First-principles data

r²SCAN run on In3Ga2AlAs6 [P3m1] finished: lowest optical phonon frequency at Γ (imaginary shown as negative) = 31.23 cm-1
PET-OMAD-S (machine-learned potential) run on LaZnPO [P4/nmm], -1% (100) biaxial strain finished: lowest optical phonon frequency at Γ (imaginary shown as negative) = 47.14 cm-1